- diamond (C), Mg at a substitutional site neighboring an interstitial H atom, charge 0, Cs symmetry, atom: the defect's H, with 1 C and 1 Mg as neighbours: DFT-r2SCAN (remark: may depend on the cell's size and k-points) bond angle C-H-Mg 144 degrees